First-principles data

At the HSE06 level, Co<sub>2</sub>BaF<sub>6</sub> in P-31m, #162 (+0.8% uniaxial strain along [11-20]) shows a volume per atom of 15.9 A^3/atom. According to PBEsol, Ga3AlP3N in Pm has a volume per atom of 17.4 A^3/atom. According to r²SCANh, HgSnS<sub>2</sub> in P3m1, #156 has a volume per atom of 28.1 A^3/atom. At the PBEsol level, Mg2Sc6C in Fm-3m shows a volume per atom of 21.3 A^3/atom. At the r2SCAN level, HfZrB4 in Pmmm shows a volume per atom of 10.1 A^3/atom. According to r2SCAN, ScAsO4 in Pbcn has a volume per atom of 10.7 A^3/atom. According to r2SCAN, scandium tantalate (ScTaO<sub>4</sub>) in I-4m2, #119 has a volume per atom of 13.2 A^3/atom. At the PET-MAD-S 1.6 (machine-learned potential) level, CuMoTi in P4/nmm, #129 (+1.5% biaxial strain in the (100) plane) shows a volume per atom of 14.8 A^3/atom. According to PBEsol, Ag<sub>2</sub>Cu<sub>3</sub>Ni in P-3m1, #164 (+2% uniaxial strain along [0001]) has a volume per atom of 13.2 A^3/atom. According to PBEsol, AgZn2I5 in P1 (remark: doubtful: it relaxed to a cell whose proportions differ from the given one's by over 8%) has a volume per atom of 36.5 A^3/atom. According to r2SCAN, AlNaRbCsH<sub>6</sub> in F-43m, #216 (-0.5% biaxial strain in the (001) plane) has a volume per atom of 15.0 A^3/atom. According to r²SCAN-L, Bi<sub>3</sub>CuO<sub>6</sub> in P2/m, #10 has a volume per atom of 14.7 A^3/atom. At the HSE06 level, YRu2Ga2C in P4/mmm shows a volume per atom of 15.1 A^3/atom. According to PBEsol, MgPb<sub>3</sub>Se<sub>2</sub>Te<sub>2</sub> in R3m, #160 (+2% biaxial strain in the (10-10) plane) has a volume per atom of 29.5 A^3/atom. At the PBEsol level, Sc3RuGaAl2Ge2 in Amm2 shows a volume per atom of 17.1 A^3/atom. According to SCAN+rVV10, AuIr<sub>2</sub>Mg<sub>6</sub> in P-3m1, #164 has a volume per atom of 16.4 A^3/atom.